At the PBEsol ΔSCF on r2SCAN+rVV10 geometries level, an O atom (in C6H15HfO3; bonded to C and Hf; one of 3 alike) of the adsorbed product of the step O-H* + Hf(OEt)4 → O-Hf(OEt)3* + EtOH on α-cristobalite SiO2(101) surface with 4.9 single silanol groups per nm² (θ = 0.61 nm⁻²) (remark: not checked against measurements; the product may have lower forms) shows a core-level O 1s binding-energy shift (relative to O bonded to C and Hf in gaseous Hf(OEt)4) of 0.06 eV. At the r2SCAN ΔSCF level, an O atom (neighbours Ga at 1.85 Å (which has 4 O), Ga at 1.86 Å (4 O), In at 2.30 Å (6 O); 2.38 Å from the defect) at an O vacancy (charge 0; the missing O was bonded to 1 In and 3 Ga; nearest metals Ga at 1.4 Å, Ga at 1.5 Å, Ga at 2.4 Å, In at 2.4 Å and Ga at 3.2 Å) in amorphous In-Ga-Zn-O (In:Ga:Zn = 1:3:2) (remark: not checked against measurements; a learned potential made the glass) shows an O 1s chemical shift in binding energy, referenced to the average of all O sites in the defect-free film of 0.63 eV.